First-principles data

InHg$_2$Se$_3$I (P1, #1) by r2SCAN+rVV10 → ρ 6.79 g/cm³, signed distance to the hull of all other phases (positive above) 25 meV per atom, crystal binding energy relative to isolated atoms 2.38 eV/atom
AlPtZrLi (F$\bar{4}$3m, #216) by r2SCAN → ρ 8.38 g/cm³, crystal binding energy relative to isolated atoms 5.10 eV/atom
TiHfN (Cmmm, #65) by PBE → ρ 9.52 g/cm³, signed distance to the hull of all other phases (positive above) 7 meV per atom, crystal binding energy relative to isolated atoms 6.91 eV/atom, electronic DOS g(E$_F$) 0.46 per eV per atom
SrTeBr (P4/nmm, #129) by r2SCAN+rVV10 → ρ 5.15 g/cm³, signed distance to the hull of all other phases (positive above) 89 meV per atom, crystal binding energy relative to isolated atoms 3.78 eV/atom, electronic DOS g(E$_F$) 0.16 per eV per atom
Sc$_9$B$_4$C$_3$ (R$\bar{3}$m, #166) by r2SCAN → ρ 3.30 g/cm³, crystal binding energy relative to isolated atoms 5.87 eV/atom, electronic DOS g(E$_F$) 0.533 per eV per atom
ZrHg$_3$Te$_2$Br$_6$ (P6$_3$mc, #186), spin-unpolarized by r2SCAN+rVV10 → ρ 5.86 g/cm³, crystal binding energy relative to isolated atoms 2.76 eV/atom
ScGe$_2$ (Cmcm, #63) by PBEsol → ρ 5.92 g/cm³, electronic DOS g(E$_F$) 0.37 per eV per atom
Pt$_2$NiTa (I4/mmm, #139) by r2SCAN+rVV10 → ρ 18.24 g/cm³, signed distance to the hull of all other phases (positive above) -59 meV per atom, crystal binding energy relative to isolated atoms 7.06 eV/atom, electronic DOS g(E$_F$) 0.39 per eV per atom
GaNH$_3$I$_3$ (R3, #146) by r2SCAN+D4 → ρ 3.52 g/cm³, signed distance to the hull of all other phases (positive above) -22 meV per atom; vs measured: GaNH3I3 (phase not stated): density 3.635 g/cm³ (powder, 298 K)
Au$_2$Bi$_4$O$_9$ (P$\bar{4}$2$_1$c, #114) by r2SCAN+rVV10 → ρ 10.11 g/cm³, signed distance to the hull of all other phases (positive above) 16 meV per atom, crystal binding energy relative to isolated atoms 3.89 eV/atom
IrFe$_2$MnSi$_2$ (P$\bar{3}$m1, #164) by PBE → ρ 9.72 g/cm³, signed distance to the hull of all other phases (positive above) 13 meV per atom, crystal binding energy relative to isolated atoms 5.47 eV/atom, electronic DOS g(E$_F$) 0.34 per eV per atom
Zr5Te4 (I4/m) by r2SCAN → ρ 7.01 g/cm³, signed distance to the hull of all other phases (positive above) -21 meV per atom, crystal binding energy relative to isolated atoms 5.13 eV/atom, electronic DOS g(E$_F$) 0.62 per eV per atom
AlRuRe$_5$Si$_3$ (P4mm, #99) by r2SCAN → ρ 14.22 g/cm³, crystal binding energy relative to isolated atoms 6.49 eV/atom, electronic DOS g(E$_F$) 0.436 per eV per atom
Ga$_2$Cd$_3$AuMg$_3$ (P$\bar{6}$2m, #189) by r2SCAN → ρ 6.94 g/cm³, crystal binding energy relative to isolated atoms 2.11 eV/atom, electronic DOS g(E$_F$) 0.288 per eV per atom
InHg$_2$Li (P4/mmm, #123) by r2SCAN+rVV10 → ρ 10.38 g/cm³, signed distance to the hull of all other phases (positive above) 18 meV per atom, crystal binding energy relative to isolated atoms 1.64 eV/atom, electronic DOS g(E$_F$) 0.32 per eV per atom
NaBi2InO6 (R3) by r2SCAN → ρ 7.83 g/cm³, signed distance to the hull of all other phases (positive above) 45 meV per atom, crystal binding energy relative to isolated atoms 3.89 eV/atom
GaCaBr (P$\bar{3}$m1, #164) by r2SCAN+rVV10 → ρ 3.83 g/cm³, crystal binding energy relative to isolated atoms 3.64 eV/atom, electronic DOS g(E$_F$) 0.156 per eV per atom
LiAgGe2Te3 (Cm) by r2SCAN → ρ 5.80 g/cm³, signed distance to the hull of all other phases (positive above) 76 meV per atom, crystal binding energy relative to isolated atoms 2.96 eV/atom
BiLiF$_6$ (R$\bar{3}$, #148) by r2SCAN → ρ 5.19 g/cm³, signed distance to the hull of all other phases (positive above) -108 meV per atom, crystal binding energy relative to isolated atoms 3.50 eV/atom
InLuF$_6$ (R$\bar{3}$, #148) by r2SCAN → ρ 4.88 g/cm³, signed distance to the hull of all other phases (positive above) 39 meV per atom, crystal binding energy relative to isolated atoms 5.06 eV/atom
H$_2$Si$_2$O$_3$ (P6mm, #183) by r2SCAN → ρ 1.53 g/cm³, signed distance to the hull of all other phases (positive above) 46 meV per atom, crystal binding energy relative to isolated atoms 5.12 eV/atom; vs measured: H2Si2O3 (R-3): density 1.88 g/cm³ (293 K)
TaLaO$_4$ (C2/c, #15) by r2SCAN → ρ 7.69 g/cm³, signed distance to the hull of all other phases (positive above) -50 meV per atom, crystal binding energy relative to isolated atoms 7.39 eV/atom
Rb$_2$O (P4$_2$/mnm, #136) by rev-vdW-DF2 → ρ 3.41 g/cm³, electronic DOS g(E$_F$) 0.041 per eV per atom; vs measured: Rb2O (Fm-3m): density 4 g/cm³
ZrH2O (P63/mmc) by vdW-DF3-opt2 → ρ 5.15 g/cm³, signed distance to the hull of all other phases (positive above) 164 meV per atom, electronic DOS g(E$_F$) 0.04 per eV per atom